Task: estimate the GFN1-xTB (tight binding) result for ordered PbSe0.5Te0.5 (R-3m, #166).
Answer: E − E(Imma ordering) -28.11 meV atom⁻¹